DFT results

compound & symmetry & theory & volume-specific absorption cross-section σ_abs/V of a small sphere in H₂O (400–700 nm) [μm²/μm³] & volume-specific absorption cross-section σ_abs/V of a small sphere in H₂O (700–1350 nm) [μm²/μm³] \\
\hline
Zr-Ni-Ga compound ZrNi₂Ga₅ & I4/mmm, no. 139 & r2SCAN & 12 & 4.4 \\